First-principles data

According to B3LYP-D4/C-PCM, the aqueous cleavage of the Ta-N bond of TaO(OH)2-NHTaO(OH)2 (a cluster model of the oxidised surface of a nitride of Ta) by H3PO4 (3 further explicit waters, etchant at 1 mol/L, a path on which the metal first binds the new group) (remark: this method missed its lab check; the metal has fewer neighbors than in many solids, so may react far more easily than its film; the metal may hold too few waters; ωB97M-V's barriers on metals are below measured ones; forms with a further bridge, which can be much lower, were left out) has a ΔG(lower → upper point) at T = 25 °C using the barrier-determining pair from ωB97M-V of 43.3 kJ/mol.
According to B3LYP-D4/C-PCM, the aqueous cleavage of the Si-O bond of Si(OH)-O at a corner of the prism Si6O9, on the edge between its two triangles, whose other corners bear H (a cluster model of SiO2) by water (3 further explicit waters, in pure water, associative path) (remark: this method missed its lab check) has a ΔG(lower → upper point) at T = 25 °C using the barrier-determining pair from ωB97M-V of 92.2 kJ/mol.
According to B3LYP-D4/C-PCM, Si–Si bond scission by HF₂⁻ in water for the silicon model cluster Si(SiH₃)₂(OH)–SiH₃ (6 further explicit waters, etchant at 1 mol/L, associative path) (remark: this method missed its lab check) has a ΔG(lower → upper point) at T = 25 °C using the barrier-determining pair from ωB97M-V of 90.9 kJ/mol.
At the B3LYP-D4/C-PCM level, the aqueous cleavage of the Hf-O bond of Hf(OH)3-OZr(OH)3 (a cluster model of doped or mixed HfO2) by HF2⁻ (3 further explicit waters, etchant at 1 mol/L, a path on which the metal first binds the new group) (remark: this method missed its lab check; the metal has fewer neighbors than in many solids, so may react far more easily than its film; the metal may hold too few waters; ωB97M-V's barriers on metals are below measured ones; forms with a further bridge, which can be much lower, were left out) shows a ΔG(lower → upper point) at T = 25 °C using the barrier-determining pair from ωB97M-V of 51.4 kJ/mol.
According to B3LYP-D4/C-PCM, the breaking of the Sn-O bond in a cluster model of SnO₂, Sn(OH)₃-OSn(OH)₃, on reaction with OH⁻ in the aqueous phase (2 further explicit waters, etchant at 1 mol/L, hydrolysis) (remark: this method missed its lab check; the metal has fewer neighbors than in many solids, so may react far more easily than its film; the metal may hold too few waters; ωB97M-V's barriers on metals are below measured ones; forms with a further bridge, which can be much lower, were left out) has a ΔG(lower → upper point) at T = 25 °C using the barrier-determining pair from ωB97M-V of 45.1 kJ/mol.
According to B3LYP-D4/C-PCM, the breaking of the Si-O bond in a cluster model of SiO₂, Si(OSiH₃)₃-OH, on reaction with H₂PO₄⁻ in the aqueous phase (3 further explicit waters, etchant at 1 mol/L, associative path) (remark: this method missed its lab check) has a ΔG(lower → upper point) at T = 25 °C using the barrier-determining pair from ωB97M-V of 58.8 kJ/mol.
According to B3LYP-D4/C-PCM, the breaking of the Sc-O bond in a cluster model of Sc₂O₃, Sc(OH)F(H₂O)-OSc(OH)₂(H₂O), on reaction with HF₂⁻ in the aqueous phase (3 further explicit waters, etchant at 1 mol/L, a path on which the metal first binds the new group) (remark: this method missed its lab check; the metal has fewer neighbors than in many solids, so may react far more easily than its film; the metal may hold too few waters; ωB97M-V's barriers on metals are below measured ones; forms with a further bridge, which can be much lower, were left out) has a ΔG(lower → upper point) at T = 25 °C using the barrier-determining pair from ωB97M-V of 48.5 kJ/mol.
At the B3LYP-D4/C-PCM level, the aqueous cleavage of the Si-O bond of SiF3-OB(OH)2 (a cluster model of borosilicate glass) by F⁻ (3 further explicit waters, etchant at 1 mol/L, associative path) (remark: this method missed its lab check) shows a ΔG(lower → upper point) at T = 25 °C using the barrier-determining pair from ωB97M-V of 32.4 kJ/mol.
According to B3LYP-D4/C-PCM, the aqueous cleavage of the Si-O bond of Si(OSiH3)3-OSiH3 (a cluster model of SiO2) by HF2⁻ (3 further explicit waters, etchant at 1 mol/L, associative path) (remark: this method missed its lab check) has a ΔG(lower → upper point) at T = 25 °C using the barrier-determining pair from ωB97M-V of 71.7 kJ/mol.
At the B3LYP-D4/C-PCM level, the aqueous scission of the silicon–nitrogen bond in Si(OH)₃-NHCH₃ (a molecular model for SiCN) by HF in the presence of H₃O⁺ (3 further explicit waters, etchant at 1 mol/L, its parts already together, associative path) (remark: this method missed its lab check; ωB97M-V's Si-N barriers are far below those from measured etch rates) shows a ΔG(lower → upper point) at T = 25 °C using the barrier-determining pair from ωB97M-V of 31.7 kJ/mol.
According to B3LYP-D4/C-PCM, the aqueous cleavage of the Si-O bond of Si(OH)F2-OSi(OH)3 (a cluster model of SiO2) by acid hydrolysis with H3O⁺ (3 further explicit waters, etchant at 1 mol/L, associative path) (remark: this method missed its lab check; probably too high, as the hydronium must stay beside the bond) has a ΔG(lower → upper point) at T = 25 °C using the barrier-determining pair from ωB97M-V of 74.2 kJ/mol.
At the B3LYP-D4/C-PCM level, the aqueous cleavage of the Si-N bond of SiF3-NHSiH3 (a cluster model of silicon nitride) by water (helped by NH4⁺) (3 further explicit waters, etchant at 1 mol/L, associative path) (remark: this method missed its lab check; ωB97M-V's Si-N barriers are far below those from measured etch rates) shows a ΔG(lower → upper point) at T = 25 °C using the barrier-determining pair from ωB97M-V of 29.9 kJ/mol.
At the B3LYP-D4/C-PCM level, the aqueous cleavage of the Si-O bond of Si(C3H7)(OH)2-OSiH3 (a cluster model of a low-k film or a silane's monolayer) by HF2⁻ (3 further explicit waters, etchant at 1 mol/L, associative path) (remark: this method missed its lab check; a lower path may exist) shows a ΔG(lower → upper point) at T = 25 °C using the barrier-determining pair from ωB97M-V of 72.7 kJ/mol.
At the B3LYP-D4/C-PCM level, aqueous-phase scission of the silicon–germanium bond in SiH₃-GeH₃ (a molecular model for SiGe) by the F⁻ ion (3 further explicit waters, etchant at 1 mol/L, associative path) (remark: this method missed its lab check; ωB97M-V's barriers for Ge and SiGe are far above those from measured etch rates) shows a ΔG(lower → upper point) at T = 25 °C using the barrier-determining pair from ωB97M-V of 90.5 kJ/mol.
According to B3LYP-D4/C-PCM, the aqueous cleavage of the Si-N bond of Si(NH2)-NH at a corner of the cage Si4(NH)6, whose other corners bear H (a cluster model of silicon nitride) by OH⁻ (3 further explicit waters, etchant at 1 mol/L, associative path) (remark: this method missed its lab check; ωB97M-V's Si-N barriers are far below those from measured etch rates) has a ΔG(lower → upper point) at T = 25 °C using the barrier-determining pair from ωB97M-V of 54.2 kJ/mol.
At the B3LYP-D4/C-PCM level, the aqueous oxidation of the Ge-Si bond of Ge(SiH3)F2-SiH3 (a cluster model of SiGe) by peracetic acid (3 further explicit waters, etchant at 1 mol/L, multistep oxidation) (remark: this method missed its lab check; ωB97M-V's barriers for Ge and SiGe are far above those from measured etch rates) shows a ΔG(lower → upper point) at T = 25 °C using the barrier-determining pair from ωB97M-V of 44.3 kJ/mol.
According to B3LYP-D4/C-PCM, the aqueous oxidation of the Si-Si bond of SiH3-SiH3 (a cluster model of silicon) by H2O2 with NH3 (3 further explicit waters, etchant at 1 mol/L, its parts already together, multistep oxidation) (remark: this method missed its lab check) has a ΔG(lower → upper point) at T = 25 °C using the barrier-determining pair from ωB97M-V of 83.3 kJ/mol.
At the B3LYP-D4/C-PCM level, the aqueous cleavage of the Al-O bond of Al(OH)2(H2O)-OSi(OH)3 (a cluster model of a silicate of Al) by NH3 (3 further explicit waters, etchant at 1 mol/L, a path on which the metal first binds the new group) (remark: this method missed its lab check; the metal has fewer neighbors than in many solids, so may react far more easily than its film; the metal may hold too few waters; ωB97M-V's barriers on metals are below measured ones; forms with a further bridge, which can be much lower, were left out) shows a ΔG(lower → upper point) at T = 25 °C using the barrier-determining pair from ωB97M-V of 66.1 kJ/mol.